formula; space group; system; theory; remark; result
Hf₃CN₂; P2₁/m; (001) biaxial strain, ε = -2%; PET-OMAD-S (machine-learned potential); -; volume 11.4 Å³ per atom
Al₄TeSSe₂; -; 2D slab; HSE06@PBE; doubtful; electron affinity 3.68 eV